Simulation summary

At the PET-OMat-S+D3(BJ) (machine-learned potential) level, stibnite Sb₂S₃ (+4.5% isotropic strain within the (001) plane) shows a lowest optical phonon at the zone centre (negative if imaginary) of 11.19 cm⁻¹.
At the DFT-r2SCAN level, Al4 As1 P2 Sb1 (R3m, rhombohedral) shows a volume of 23.2 Å³/atom.
At the PET-OMat-S (machine-learned potential) level, La1 Na1 S1 Se1 (R3m, rhombohedral) shows an energy of formation of -1.81 eV/atom.
At the PET-MAD-S 1.6 (machine-learned potential) level, Na2 S2 Sr1 (P3̄m1, trigonal) (remark: without LO-TO splitting) shows a top optical phonon of 234 cm-1.